| Formula | Space group | Functional | Im ε_inter at ħω = 3 eV | Im ε_inter at ħω = 5 eV |
|---|---|---|---|---|
| rhombohedral La₃Y₃ScSe₈ | R-3m, No. 166 | r2SCAN+rVV10 | 0.94 | 7.6 |
| monoclinic Zr₂NiGeSi | C2/m, No. 12 | r2SCAN | 14 | 11 |